First-principles data

Q: What does transition-state theory on r²SCAN+rVV10 give for a single Au adatom at an A step (with a square microfacet) of Cu(111) (remark: this method missed its lab check on barriers; the prefactor is assumed, and may be tenfold off)?
A: The rate per path of descending the step by exchange (25 °C) is 6.1e+06 s⁻¹, the rate per path of descending the step by exchange (100 °C) is 7e+07 s⁻¹, the rate per path of descending the step by exchange (250 °C) is 1.1e+09 s⁻¹ and the rate per path of descending the step by exchange (400 °C) is 5.3e+09 s⁻¹.